DFT results

Within MACE-MPA-0 (machine-learned potential), Sr2CuS3 [Immm] is found to have a formation energy of -1.42 eV/atom.

BaAgCuSe2 [Cmme] was studied in HSE06, where its formation energy equals -1.03 eV/atom.

Ni2Fe2CoPd2 [Pm] was studied in SevenNet-l3i5 (machine-learned potential), where its formation energy equals 0.07 eV/atom.

Ba2TaNbO6 [Fm-3m] was studied in mBEEF, where its formation energy equals -3.09 eV/atom.

Ga3Al2PSb4 [R3m] was studied in PBEsol, where its formation energy equals -0.13 eV/atom.

Within LDA, ordered Cd0.5Zn0.5S [I-42d] is found to have a formation energy of -0.80 eV/atom.

RuPtNi2 [P4/mmm] was studied in LDA (remark: doubtful: it includes the strain energy of another functional's geometry), where its formation energy equals 0.03 eV/atom.

Within PET-OMat-S (machine-learned potential), TaRuRhGe [I-4m2] is found to have a formation energy of -0.42 eV/atom.

Within HSE06, La2Ti2SiO9 [C2/m] (remark: doubtful: it includes the strain energy of another functional's geometry) is found to have a formation energy of -3.44 eV/atom.

Within mBEEF, V12Co3Pd [Fm-3] (remark: doubtful: it includes the strain energy of another functional's geometry) is found to have a formation energy of -0.20 eV/atom.

LuNiPb [P-62m] was studied in SevenNet-l3i5 (machine-learned potential), where its formation energy equals -0.43 eV/atom.

TaNb3Fe4Co4Ga4 [P-43m] was studied in PBEsol, where its formation energy equals -0.34 eV/atom.

Within r2SCAN+D3(BJ), Ni2CuTe2S4 [Cm] is found to have a formation energy of -0.23 eV/atom.

Within MACE-MPA-0 (machine-learned potential), YbZnPb [P63mc] is found to have a formation energy of -0.43 eV/atom.

Within r2SCAN, Ni2Pd4Ge3 [Amm2] is found to have a formation energy of -0.36 eV/atom.

Within rVV10, Mo3Se4Te2 [Cm] is found to have a formation energy of -0.44 eV/atom.

Within r2SCAN, ordered PtTe1.5Se0.5 [Pmc21] (remark: doubtful: it includes the strain energy of another functional's geometry) is found to have a formation energy of -0.37 eV/atom.

Sr2Ag2In [P4/mbm] was studied in PBEsol, where its formation energy equals -0.31 eV/atom.

Ga4Al3N7 [Cm] was studied in r2SCAN, where its formation energy equals -1.06 eV/atom.

ScTe4 [P4/mcc] was studied in OFR2 (remark: doubtful: it includes the strain energy of another functional's geometry), where its formation energy equals -0.62 eV/atom.

Within PET-MAD-S 1.6 (machine-learned potential), MgZn2SSe2 [P3m1] is found to have a formation energy of -1.09 eV/atom.

Within r2SCAN, Ti2Cu3Si [P63/mmc] is found to have a formation energy of -0.38 eV/atom.

Within PBEsol, Hf2WSi2 [P4/mbm] is found to have a formation energy of -0.77 eV/atom.

Within r2SCAN, CaAg2SiSe4 [I222] is found to have a formation energy of -0.80 eV/atom.